O-vacancy defect near the interface between HfO2 and GaN(0001), interface 2 between GaN (N face, (000-1)) and amorphous HfO2, 4.7 Å into the HfO2, 3 Hf nearest neighbours, EF at VBM (GaN), with respect to O2 molecules by DFT-r2SCAN (remark: one site in one model; not converged with the cell's size; a lower structure may be missing; not checked against measurements) -> ΔEf, charge state +2 0.69 eV
Q³ α-cristobalite SiO2(101) surface (4.9 SiOH nm⁻²), band of the antisymmetric Hf-Cl stretch of Cl bonded to Hf (one mode per cell) at the reacting site after the step Sn-O-H* + HfCl4 → Sn-O-HfCl3* + HCl (earlier: SnCl4 binds at O-H and loses Cl as HCl, then H2O replaces the grafted group's Cl with OH, releasing HCl (three times)), 1.6 nm² per periodic cell by DFT-PBEsol (remark: such values missed their lab check in r2SCAN+rVV10; the product may have lower forms; less sure, as it couples to atoms that were held) -> harmonic normal-mode frequency 311 1/cm
cubic Sc2O3 in Ia-3, vacancy of O, net spin 0 μB at charge +2 and 1 μB at charge +1 by DFT-HSE06 (remark: from an extrapolated curve; such barriers missed their lab check, and real ones can be far lower) -> classical barrier for electron capture at charge state +2 (configuration-coordinate diagram) 0.32 eV
monoclinic HfO2 in #14, complex formed by substitutional La on the Hf site and substitutional W on the Hf site (La_{Hf}–W_{Hf}), charge +2, spin 1/2, about C1 symmetry, nucleus: O with 3 Hf at 2.04 to 2.14 Å, 2.83 Å from the atom with the most spin by PBEsol on HSE06 geometries -> isotropic ¹⁷O HFCC -1.65 MHz, axial component of the ¹⁷O hyperfine tensor, (A∥ − A_iso)/2 -4.14 MHz, spin density integrated over the atom's Voronoi cell 0.025 electrons
decomposition of AlH(CH3)2* to AlH(CH3)* + CH3* on CO-covered Al/Co-terminated CoAl(110) at 6.6 CO/nm², slab cell with a surface area of 0.91 nm² by harmonic transition-state theory on rev-vdW-DF2 (remark: this method missed its lab check on clean surfaces' barriers; the layer rearranges into a higher form than its reference, and a lower one may exist) -> log10 kf(200 °C) in s⁻¹ 3.8, log10 kf(300 °C) in s⁻¹ 5.2, log10 kf(400 °C) in s⁻¹ 6.2, log10(k_rev/s⁻¹) at 300 °C, per site at unit coverages 2.5, log10(sr) at 300 °C, with sr the reactive sticking coefficient without blocking by the layer 0.0
amorphous indium-gallium oxide (1:1 In:Ga), In atom (neighbours O at 2.06, 2.09, 2.17, 2.17 and 2.23 Å; nearest metal In at 3.09 Å; 2.61 Å from the defect) at an O vacancy (charge +2; the missing O was bonded to 3 In and 1 Ga; nearest metals In at 2.4 Å, In at 2.4 Å, Ga at 2.5 Å, In at 2.6 Å and Ga at 3.1 Å) by DFT-r2SCAN (remark: not checked against measurements; a learned potential made the glass; includes a lasting rearrangement of the glass; without the cell's charged background, about 0.2 eV higher per unit of positive charge; with the core hole its sign may differ) -> initial-state In 1s core-level binding energy shift relative to the In average in the defect-free film 0.29 eV, defect-induced initial-state shift in the In 1s binding energy of the same atom 0.42 eV
α-Al2O3, substitutional As on the O site (As_{O}), spin-polarized, total moment 0 μB at charge state +1 and 1 μB at charge state 0 by DD-r2SCAN -> mass-weighted displacement ΔQ between charge states +1 and 0 6.88 amu^½ Å, max. atomic displacement, +1/0 0.69 Å
OH-terminated anatase TiO2(001) (4.7 terminal OH nm⁻²), surface Ti atom (bonded to 6 O; 1.6 Å below the adsorbate-free surface's top heavy atom) beside reacted MeSO3H (split into CH3O3S (on Ti) and H (on O)), 0.78 nm⁻² coverage by HSE06 ΔSCF on r2SCAN+rVV10 geometries (remark: its lab check passed, but had no case like this; the real surface's full reconstruction is left out; other products may be lower; less sure for a transition metal in a compound) -> XPS chemical shift of Ti 2p3/2 from the substrate component -0.24 eV
aqueous complex formation ([Ge(H2O)4]^2+ + H2PO4^- = [Ge(H2PO4)(H2O)3]^+ + H2O), ligand, in any protonation state: phosphate by PBE0-D3(BJ)/SMD//B3LYP-D4 with no outer waters (remark: the same calculation in ωB97M-V/SMD missed its lab check; the method's mean absolute error on like measurements is 10.0 log units) -> log10 of the association constant at 25 °C 13.4
beta-Ga2O3 in C2/m, Be on Ga's site next to Cl on O's site, charge +1, spin 1/2, on the Ga site with 4 O at a mean 1.84 Å and the O site with 3 Ga at a mean 1.91 Å, about C1 symmetry, nucleus: Ga with 4 O at 1.82 to 1.94 Å, 1.94 Å from the atom with the most spin by DD-PBE0 on HSE06 geometries (remark: the isotropic part lacks core polarization) -> isotropic hyperfine parameter a(⁶⁹Ga) -57.8 MHz, dipolar hyperfine coupling T(⁶⁹Ga) (A∥ = A_iso + 2T) 1.02 MHz
Si, complex formed by an Au substitutional and a Na interstitial (Au_{Si}–Na_{i}), spin-1/2 center with charge -1 and roughly C1 symmetry by r2SCAN on HSE06 geometries -> N↑ − N↓ summed over all Au atoms 0.18 electrons, N↑ − N↓ summed over all Na atoms 0.01 electrons, N↑ − N↓ summed over all Si atoms 0.81 electrons
MoN in #62, interstitial O (O_{i}) diffusion, at the energy minimum O displaces one N atom and sits on its lattice site by RPBE on rescaled r2SCAN geometries (remark: not checked against measurements; the lowest interstitial has a host atom off its site, which may take a high barrier to reach; in the undisturbed crystal it would dissolve less, bind to vacancies much more strongly and perhaps move faster; the small cell strains the saddle, raising its energy; one hop wasn't confirmed by a DFT saddle, so a barrier may be higher; a lower path may have been missed; reaching this path from the most stable site may cost more) -> migration energy Em along [010] excluding zero-point energy 2.31 eV, migration energy Em along [010] including r2SCAN ZPE 2.32 eV
beta-N4Si3, complex formed by substitutional Ti on the Si site and a H interstitial (Ti_{Si}–H_{i}), total magnetic moment 1 μB for q = 0 and 0 μB for q = -1, metastable configuration at q = -1 by DD-r2SCAN (remark: a lower electronic state was found; such values missed their lab check) -> Franck–Condon relaxation energy in charge state 0 after a vertical transition from charge state -1 1.19 eV, mean number of phonons emitted (Huang–Rhys factor) on relaxing in charge state 0 from the charge -1 geometry 23, effective vibrational energy ħΩ of the charge 0 state along the 0/-1 configuration coordinate 47 meV, Franck–Condon relaxation energy in charge state -1 after a vertical transition from charge state 0 0.92 eV, mean number of phonons emitted (Huang–Rhys factor) on relaxing in charge state -1 from the charge 0 geometry 18, effective vibrational energy ħΩ of the charge -1 state along the 0/-1 configuration coordinate 42 meV
diffusion of the Si self-interstitial along the coincidence interface of tetragonal MoSi2(110) with N-terminated TiN(111), matched at 4:9 surface cells, rotated by 0.1°, TiN strained by 0.9% and 0.6% by RPBE (remark: the same calculation in r2SCAN missed its lab check; an idealized interface) -> migration barrier in the easiest direction minus the bulk's, plus the segregation energy -4.62 eV
O adsorbed on clean Ir(111), coverage 15.7 nm⁻², 0.76 nm² slab cell by r2SCAN+rVV10 (remark: a rebuilt layer, which a real surface needn't reach; from a provisional projection) -> mean ICOHP in the starting surface of the iridium–iridium back bonds that remain intact, surface Ir subsequently bonded to 2 added O -1.53 eV, ICOHP_avg,after of retained Ir–Ir back bonds for surface Ir coordinated by 2 added O -1.36 eV
reaction Ni(CH2CHCH2)(Cp)* → Ni(cyclo[CCHCHCHCH])(CH2CHCH2)* + H* on Al-terminated Ni2Al3(10-11) by rev-vdW-DF2 (remark: this method missed its lab check; the path may rise further; only an estimate, as no saddle converged) -> energy barrier for the surface reaction from the adsorbed initial state 0.03 eV, ETS relative to the gas-phase reactant -1.13 eV